Computed values

Formula; Case; Method; Strain energy per atom [meV/atom]; Mean in-plane stress (negative in compression) [GPa]
zinc silicate phase III; +0.5% biaxial strain in the (010) plane; rigid-ion Morse (force field); 0.216; 0.583